Computed values

Calculations on CO2 phase III with PBEsol+D3 (remark: doubtful: the differences between the cells may be largely numerical noise or rounding) yield an electron effective mass of 1.64 m_e.